DFT results

[r²SCAN] Ru at the Σ9 (111)/(-1-15)[1-10] asymmetric tilt grain boundary in fcc Cu, 1.0 solute atoms per nm² (remark: this method missed its lab check; a lower structure may exist): ΔE_seg of the lowest-energy segregation site vs. the most stable bulk Cu site (negative = favourable) = -0.15 eV